Simulation summary

| Compound | Case | Method | Bader net atomic charge of the reacting Cu at the saddle point [e] | Bader net atomic charge of the reacting C at the saddle point [e] | Bader net atomic charge of the reacting S at the saddle point [e] |
|---|---|---|---|---|---|
| bare Cu(100) | reaction C4H9S* → C4H9* + S* at a full inhibitor layer of butanethiol (bound by BuSH → C4H9S* + ½ H2; 5.9 per nm²), 1.01 nm² cell | r2SCAN+rVV10 | 0.14 | -0.07 | -0.67 |